compound; symmetry; method; result
ordered In0.5Ga0.3Al0.2Sb; Pm; PET-OMAD-S (machine-learned potential); "shear modulus (VRH average) 22.83 GPa; Young's modulus (Voigt–Reuss–Hill average) 58.41 GPa; highest Γ-point phonon frequency of the simulation cell 307.7 cm⁻¹; energy of mixing ΔE_mix (reference states: Ga4AlSb5 and In4AlSb5, both in space group Cm) 7.272 meV per atom; Hill-averaged Poisson ratio 0.279; empirically predicted hardness HV 3.448 GPa"
Sc3InN4; Pm-3m; PET-OMAD-S (machine-learned potential); "shear modulus (VRH average) 136.8 GPa; Young's modulus (Voigt–Reuss–Hill average) 333.6 GPa; energy of mixing ΔE_mix (reference states: ScN and InN, both in space group Fm-3m) 66.62 meV per atom; Hill-averaged Poisson ratio 0.219; speed of sound (longitudinal, polycrystalline) 8.314 km/s; polycrystalline transverse sound velocity 4.987 km/s"
TiPtSi2; Pmn21; SevenNet-l3i5 (machine-learned potential); "shear modulus (VRH average) 48.01 GPa; Young's modulus (Voigt–Reuss–Hill average) 130.3 GPa"
NiCdZnSn; P3m1; SevenNet-l3i5 (machine-learned potential); "shear modulus (VRH average) 15.35 GPa; Young's modulus (Voigt–Reuss–Hill average) 42.37 GPa; C11 74.83 GPa; C12 46.06 GPa; C13 42.39 GPa; C33 132.3 GPa"
MgPbSSe; R3m; DFT (LDA); "shear modulus (VRH average) 35.51 GPa; Young's modulus (Voigt–Reuss–Hill average) 90.40 GPa; C11 106.4 GPa; C12 40.41 GPa"
HgMgZn2S2Se2; P1; PET-OMat-S+D3(BJ) (machine-learned potential); "shear modulus (VRH average) 20.54 GPa; Young's modulus (Voigt–Reuss–Hill average) 55.28 GPa; highest Γ-point phonon frequency of the simulation cell 374.4 cm⁻¹; energy of mixing ΔE_mix (reference states: HgZn3S2Se2 and HgMg3S2Se2, both in space group Cm) 11.53 meV per atom; Hill-averaged Poisson ratio 0.346; speed of sound (longitudinal, polycrystalline) 4.110 km/s"
MgMn6Al2GaAs3; P-6m2; PET-OMat-S (machine-learned potential); "shear modulus (VRH average) 70.29 GPa; Young's modulus (Voigt–Reuss–Hill average) 174.4 GPa; C11 243.5 GPa; C12 91.28 GPa; C13 32.01 GPa; C33 222.2 GPa"
YSc3HfZrO10; Cm; SevenNet-0 (machine-learned potential); "shear modulus (VRH average) 54.97 GPa; Young's modulus (Voigt–Reuss–Hill average) 146.9 GPa; highest Γ-point phonon frequency of the simulation cell 732.0 cm⁻¹; energy of mixing ΔE_mix (reference states: Y4HfZrO10 and Sc4HfZrO10, both in space group Amm2) 12.96 meV per atom; Hill-averaged Poisson ratio 0.336; speed of sound (longitudinal, polycrystalline) 6.870 km/s"
ordered AlSb0.25P0.25As0.5; Pm; PET-OMat-S (machine-learned potential); "shear modulus (VRH average) 37.91 GPa; Young's modulus (Voigt–Reuss–Hill average) 95.21 GPa; highest Γ-point phonon frequency of the simulation cell 390.6 cm⁻¹; energy of mixing ΔE_mix (reference states: Al2PAs and Al2SbAs, both in space group Pmn21) 18.37 meV per atom"
Co10Ag3Pd; Pm; MACE-MPA-0 (machine-learned potential); "shear modulus (VRH average) 70.03 GPa; Young's modulus (Voigt–Reuss–Hill average) 182.9 GPa; highest Γ-point phonon frequency of the simulation cell 276.9 cm⁻¹; energy of mixing ΔE_mix (reference states: Co5Pd2 and Co5Ag2, both in space group R-3m) 3.209 meV per atom; Hill-averaged Poisson ratio 0.306; speed of sound (longitudinal, polycrystalline) 5.180 km/s"
Ga5AlN6; R3; PET-OMat-S (machine-learned potential); "shear modulus (VRH average) 114.9 GPa; Young's modulus (Voigt–Reuss–Hill average) 281.7 GPa; C11 336.9 GPa; C12 105.9 GPa; C13 73.04 GPa; C33 366.5 GPa"
ordered Zr0.25Ti0.75Re2; P3m1; PET-OMat-S (machine-learned potential); "shear modulus (VRH average) 55.88 GPa; Young's modulus (Voigt–Reuss–Hill average) 156.3 GPa; highest Γ-point phonon frequency of the simulation cell 267.4 cm⁻¹; energy of mixing ΔE_mix (reference states: ZrRe2 and TiRe2, both in space group P63/mmc) 3.315 meV per atom; Hill-averaged Poisson ratio 0.398; speed of sound (longitudinal, polycrystalline) 4.807 km/s"